| Crystal | Space group | System | Method | Remark | Result |
|---|---|---|---|---|---|
| reaction AlH3(N(CH3)3)* → AlH2(N(CH3)3)* + H* on Rh(111) precovered with 1.9 acac per nm² | - | 1.57 nm² cell, acac: acetylacetonate | harmonic transition-state theory on rev-vdW-DF2 | this method missed its lab check on clean surfaces' barriers; it may split as it lands; may be too fast, as any rise to the separated fragments isn't counted | lg(k_fwd/s⁻¹) at 200 °C 13.0; lg(k_fwd/s⁻¹) at 300 °C 13.1; lg(k_fwd/s⁻¹) at 400 °C 13.1 |
| a-InGaZnO (In:Ga:Zn = 10:1:1) | - | O atom (bonded to 4 In at 2.09 to 2.33 Å), defect-free quenched configuration #5 | LAK on r2SCAN geometries | such values missed their lab check; a learned potential made the glass | ¹⁷O NMR quadrupolar coupling parameter C_Q -2.09 MHz |
| H interstitial near the Si(110) interface with SiO2 | - | 4.4 Å inside a-SiO2 from interface 1, coordinated by 1 O (q = +1) or 1 Si (q = -1) | TASK | one site in one model; its rebonding leaves an atom further out short of a bond; its depth differs with its charge; the same calculation in HSE06 missed its lab check | effective electron correlation energy, U_eff, of the defect in charge state 0 -1.55 eV |
| the transition state of the gas-phase oxidative addition RuCl4 + N2H4 → Ru(NH2)2Cl4 | - | triplet path, step 2 of 2 | ωB97X-D3(BJ) | spin-contaminated | imaginary frequency ν‡ (absolute value) 401 cm⁻¹; internuclear distance R(Cl–N) of the additional bond between the two reactant fragments 4.02 Å; Mayer bond order of the additional Cl–N bond between the two reactants 0.13; Hirshfeld group charge Q of the atoms originating from the first reactant -0.37 e; net spin population on the first reactant fragment 1.61 |
| cubic intermetallic AuAl2 | Fm-3m, #225 | freestanding 1.73 nm (111) film, atomic layers: 15, termination: Al on Au (both faces), unrelaxed first interlayer spacing: 0.87 Å, temperature: 300 K, current direction: [10-1] | r²SCAN | not checked against measurements | ballistic conductance per unit width 13.5 G₀/nm; ballistic electrical conductance divided by cross-section area 0.604 ×10¹⁵ S/m²; bulk-normalized ballistic conductance per area 0.848; CRTA conductivity divided by the bulk value at identical τ 0.692 |
| gaseous C2N2 | - | name: cyanogen | binary-encounter-Bethe (BEB) theory on G0W0 levels//ωB97X-D3(BJ) | this method missed its lab check | peak total electron-impact ionisation cross-section 5.92 Å² |
| slab model of the orthorhombic Pbcn ZrO2 (010) surface (free-standing, 6 cation layers) | - | top and bottom surfaces each with 2 H2O added per 26 Å², Miller indices of the 5.0 × 5.6 × 5.2 Å cell | r2SCAN on r2SCAN+rVV10 geometries | not checked against measurements | ΔE_bulk of the parent phase relative to the m-phase (P21/c) 125.9 meV per cation |
| a-SiO2 (1.4 free OH nm⁻²) | - | etch step (*O)2SiF2 + HF(g) → (*O)SiF3 + *OH (HF breaking the Si-O back bond, with a neighbouring group of the surface as the proton's relay; once the site has reacted with 1 HF), Si site with initial bond lengths Si-F 1.58, 1.58 Å and Si-O 1.59, 1.61 Å, breaking the 1.61 Å bond, 1.45 nm² cell | rev-vdW-DF2//r2SCAN+rVV10 | not checked against measurements; one patch of a glass that a learned potential made; one site of one small amorphous model; other bonds change too; the surface is metastable, as it has a lower form | reaction energy ΔEr (product relative to isolated reactants) -0.84 eV |
| N on Si's site near the interface of SiO2 on Si0.75Ge0.25(001) strained to Si | - | 3.8 Å into the Si0.75Ge0.25 from interface 1 | TASK | one site in one model; shallow levels aren't counted | preferred charge state in the p-type limit (Fermi level at the Si0.75Ge0.25 VBM) 0.00 e; stable charge state at the CBM of Si0.75Ge0.25 -1 e |
| Mo(CO)6 adsorbed on Mo/Si-terminated tetragonal MoSi2(110) | - | - | r2SCAN+rVV10//rev-vdW-DF2 | the same calculation in rev-vdW-DF2 missed its lab check on binding energies | ΔG_ads (harmonic approximation, 200 °C, 10 Pa) 0.09 eV; ΔG_ads (harmonic approximation, 300 °C, 10 Pa) 0.37 eV; ΔG_ads (harmonic approximation, 400 °C, 10 Pa) 0.65 eV |
| cubic W | Im-3m, #229 | Ru solute atom at the (110) surface, Ru adatom at the step of unreconstructed vicinal (5 4 -1), 11.6 Å wide terraces, one Ru every 8.2 Å along the [1-11] step direction | PBEsol | - | z − z(unrelaxed step edge) -0.33 Å; signed horizontal distance from the ideal, unrelaxed step edge (downhill positive) 2.42 Å; minimum Ru-W distance 2.41 Å |
| β-Ga2O3 | C2/m | F on O's site next to a vacancy of Ga, charge -1, spin 1/2, on the Ga site with 4 O at a mean 1.84 Å and the O site with 3 Ga at a mean 1.91 Å, about Cs symmetry, nucleus: F with 2 Ga at 1.95 to 1.96 Å, part of the defect, 7.44 Å from the atom with the most spin | PBEsol on HSE06 geometries | in a test radical the isotropic part was over 25% off the all-electron value | ¹⁹F isotropic hyperfine interaction A_iso 1.17 MHz; anisotropic hf coupling A_aniso of ¹⁹F (A∥ = A_iso + 2A_aniso) -0.31 MHz |
| InGaZnO4 in the amorphous state | - | reaction Zn-O + H2S → Zn-SH + H-O of one molecule with one Zn-O bond, at one 2 Å bond picked for a low transition state, with the attacked Zn bonded to 4 O, and the leaving O to 1 Ga, 2 Zn and 1 In at angles of 111°, 120° and 122° to the bond | rev-vdW-DF2 on r2SCAN+rVV10 geometries | the same calculation in r2SCAN+rVV10 missed its lab check on reaction energies; a learned potential made the glass; other bonds change too; the search is unsure in glasses with a metal; the molecule falls apart with next to no barrier | energy change on reaction, starting from the free gas and the gas-free glass (negative when favoured) 0.62 eV |
| a Si dangling bond (backed by two C and one N) with B in place of the Si near the interface of nitrided SiO2 on 4H-SiC(11-20) | - | 0.7 Å into the 4H-SiC from interface 1 | HSE06 | one site in one model | total spin magnetization in charge state 0 0.00 μ_B; shortest interatomic distance from the B atom to a bonded neighbour, N, charge state 0 1.503 Å; net atomic charge on the B atom from IAO population analysis, charge state 0 0.31 e |
| aqueous [Cu(H2PO4)2(H2O)]⁻ | - | trigonal planar, singlet, ligand bound by 2 phosphoryl O, protonated at phosphoryl O ×4; ligand, in any protonation state: phosphate | B3LYP-D4/C-PCM with no outer waters | - | O-H bond distance (most positive H) 0.972 Å; zero-point energy correction 263.1 kJ/mol; CN(Cu) 3 |
| single Mg interstitial in a-C:H with 36% H content | - | in the +2 charge state, mean over the most stable site of each cell | r²SCAN | this method missed its lab check; the glass is a bond-switching model; charge or spin leaves the guest in some cells | first-neighbour distance of the Mg atom 2.07 Å |
| MgO in the rock-salt structure with Be occupying 4 of the 16 Mg sites in the cell | - | (001) layer commensurately strained to NbN, single SQS realization, P1 space group | r2SCAN+rVV10 | not checked against measurements; the rock-salt cell is far from its ideal form | largest Mg displacement magnitude u_max from ideal positions 0.58 Å; largest O displacement magnitude u_max from ideal positions 0.94 Å |
| reaction Ir(C2H4)2(acac)* → Ir(CH3C(O)CHC(CH2)O)(C2H4)2* + H* on Ir(100) | - | acac: acetylacetonate | harmonic transition-state theory on optB88-vdW//rev-vdW-DF2 | the same calculation in rev-vdW-DF2 missed its lab check on barriers; a bond is so stretched that an adsorbate may be little more than its pieces; it probably has a faster way to split | log10 of the reverse rate coefficient in s⁻¹ per surface site at 300 °C, for unit coverages of the reacting species -1.2 |
| Ru | P63/mmc | in shear on (0001) along [2-1-10], other stresses relaxed | r²SCAN | - | shear-induced dilatation at 1.4% shear strain 0.0 %; shear-induced dilatation at 3.5% shear strain 0.1 %; shear-induced dilatation at 7% shear strain 0.3 % |
| pre-reaction complex for the gas-phase abstraction reaction Ga(C2H5)3 + Cl → Ga(CH3CH)(C2H5)2 + HCl | - | spin multiplicity 2 | PBE0-D3(BJ)//ωB97X-D3(BJ) | not checked against measurements | ΔH_298 with respect to the isolated reactants -215.3 kJ/mol |
| diffusion of the N self-interstitial along the Σ11 (113)[1-10] symmetric tilt grain boundary in rock-salt TiN | - | - | PBEsol | not checked against measurements | point-defect segregation energy from bulk TiN (negative if exothermic) -4.78 eV |
| cubic ordered AlSb0.75As0.25 | P-43m, #215 | Sr replacing Al, alloy with ordered site occupancies | r2SCAN+rVV10 with HSE06 band edges | spin-orbit coupling matters here, and is left out; this method missed its lab check | (0/1-) thermodynamic transition level above the valence band edge 0.55 eV; (0/1-) thermodynamic transition level below the conduction band edge 0.87 eV |
| amorphous ternary oxide containing indium and zinc in a mole ratio of 2 to 1 | - | O atom (bonded to 2 In and 2 Zn; 2.60 Å from the defect) at interstitial H (charge -1; as a hydroxyl; nearest metals Zn at 2.4 Å, Zn at 2.7 Å, Zn at 2.7 Å, In at 2.8 Å and In at 2.9 Å) | r²SCAN | not checked against measurements; a learned potential made the glass; it may ionize in a larger cell; metals trap two of the electrons, and in HSE06 such forms are almost never as stable as charge +1; includes a lasting rearrangement of the glass; without the cell's charged background, about 0.2 eV higher per unit of positive charge; with the core hole its sign may differ | initial-state O 1s core-level shift (CLS) from the mean O binding energy in the defect-free film 0.28 eV; change in the atom's initial-state O 1s binding energy on introducing the defect -0.01 eV |
| extra Sb atom in hydrogenated amorphous silicon carbide (SiC:H) with 42% H | - | charge state 0, averaged over cells | r2SCAN+rVV10 on r2SCAN geometries | not checked against measurements; the glass is a bond-switching model; a lower path may be missing | migration barrier over 10 Å from the lowest-energy site 3.03 eV |
| cubic Si | Fd-3m, #227 | substitutional Ta on the Si site at the core of a vacancy-type Frank partial, Burgers vector 1/3⟨111⟩, line along ⟨110⟩, fault plane (111), core structure: 5/7 ring, with every atom fourfold, one defect per 15.4 Å of line | r²SCAN | this method missed its lab check | Eb to the dislocation (q = 0, Eb > 0 attractive) 2.15 eV; Eb to the dislocation (q = +1, Eb > 0 attractive) 2.24 eV; Eb to the dislocation (q = -1, Eb > 0 attractive) 2.08 eV |
| TaN | P-62m | dissolved Pd, rich limits set by the pure elements or spontaneous vacancies, ignoring other compounds | r²SCAN | this method missed its lab check; may not be converged with the cell's size; this route is in doubt | activation energy for Ta-vacancy-mediated diffusion at equilibrium under Ta-rich conditions, referenced to the most stable site 6.42 eV; activation energy for Ta-vacancy-mediated diffusion at equilibrium under N-rich conditions, referenced to the most stable site 3.72 eV |
| CCHCHC adsorbate on Pt(111) | - | - | r2SCAN+rVV10//rev-vdW-DF2 | the same calculation in rev-vdW-DF2 missed its lab check | formation energy relative to CH4(g) and H2(g) 4.60 eV |
| amorphous Ga-Zn oxide (Ga:Zn = 1:1) | - | Ga atom (bonded to 4 O; 3.79 Å from the defect) at an O vacancy (charge 0; the missing O was bonded to 1 Ga and 2 Zn; nearest metals Ga at 1.5 Å, Zn at 1.6 Å, Zn at 1.8 Å, Zn at 2.9 Å and Zn at 3.8 Å) | LAK on r2SCAN geometries | such values missed their lab check; a learned potential made the glass | ⁷¹Ga QCC (C_Q) 15.3 MHz |
| clean InAs(110) | - | etch step (*As)(*AsCl)(*Cl)2InCl → the surface without it + InCl3(g) (InCl3 leaving; once the site has reacted with 3 Cl2), 1.57 nm² supercell | rev-vdW-DF2//r2SCAN+rVV10 | not checked against measurements | ΔE_rxn including desorption of the products 0.94 eV |
| hydrogen interstitial (H_i) in a-In-Al-Zn-O with In:Al:Zn = 3:1:2 | - | - | HSE06 | a learned potential made the glass; probably too shallow; leaves out levels buried in the valence band | std. dev. over sites of the occupied H KS level, charge -1 0.20 eV |
| 3C-CSi | F-43m, #216 | Y replacing Si, charge state q = 0, spin S = 1/2 | r²SCAN | - | radial distance R of the 3 nearest C atoms from Y 2.21 Å; stretching force constant between yttrium and each of its 3 nearest carbon atoms 11.6 eV/Å²; Y–C distance (4th nearest C atom) 2.23 Å; k_stretch(Y–C) for the 4th nearest C 9.7 eV/Å² |
| reaction Ru(EtCp)2* → Ru(cyclo[C(CHCH3)CHCHCHCH])(EtCp)* + H* on Al-terminated RuAl(100) precovered with 4.3 C2H5 per nm² | - | supercell area of 1.61 nm² | harmonic transition-state theory on RPBE//rev-vdW-DF2 | may be too fast, as any rise to the separated fragments isn't counted | log10 of the probability of reaction per impinging gas molecule at 300 °C, provided the layer does not block it -38.1 |